DFT-r2SCAN predicts that ScGaNb2O8 (P-1) (+3% biaxial strain in the (010) plane) (remark: doubtful) has a mean electron effective mass of 2.43 m_e.
DFT-PBEsol gives BaAu2SiS3Se (P1) (P1 configuration, 40% heteroatomic pairs) a formation energy of -0.82 eV/atom.
DFT-HSE06 gives Sn3Pb3STe5 (Cm) (-2.4% biaxial strain in the (001) plane, other dimensions held) a theoretical band gap of 0.52 eV.
DFT-HSE06 gives Ta2TiO6 (Cm) a theoretical band gap of 0.91 eV.
vdW-DF-cx gives LuScC3N6 (Cm) (remark: doubtful: it includes the strain energy of another functional's geometry) a formation energy of -0.86 eV/atom.
DFT (LDA) gives BaTaRhO6 (P312) a net magnetic moment of 0.21 μB/atom.
DFT-PBEsol gives Y5ScAl2O2 (Amm2) a volume of 20.2 Å³/atom.
SevenNet-l3i5 (machine-learned potential) gives V5MoC4 (P4/m) a shear modulus (Hill average) of 53.29 GPa, a Young's modulus (Hill average) of 148.2 GPa, an elastic constant C11 of 320.2 GPa, an elastic constant C12 of 214.4 GPa, an elastic constant C13 of 145.1 GPa and an elastic constant C33 of 381.0 GPa.
HLE16 gives W3S2Se4 (P3m1) a hole mass (harmonic mean over directions) of 0.819 m_e.
rev-vdW-DF2 gives GeGaBiSe (P3m1) a bulk modulus of 32 GPa.
PET-MAD-S 1.6 (machine-learned potential) gives Ta2AuAl (I4/mmm) an elastic constant C44 of 99.73 GPa and a Poisson's ratio (Hill average) of 0.365.
MACE-MPA-0 (machine-learned potential) predicts that Mn3Al3SiGe2 (Fmm2) has a volume of 12.6 Å³/atom.
HSE06+D3 gives C8H16N2O8S2 (P-1) (at 1.5 GPa) a theoretical band gap of 4.61 eV.
DFT-r2SCAN predicts that SrCuInS3 (Cmcm) has a volume of 20.9 Å³/atom.
DFT-HSE06 predicts that WC-type NbN (P-6m2) (+2.25% shear strain between [1-100] and [0001]) has a theoretical band gap of 0.00 eV. Experiment gives unstrained NbN (δ, cubic, Fm-3m) a band gap of 0 eV (a metal, no gap).
DFT-PBEsol predicts that Sr2CdGeN (P2_1/m) (under biaxial strain of -3% in the (001) plane) (remark: doubtful) has an energy relative to the unstrained cell of 14.15 meV/atom.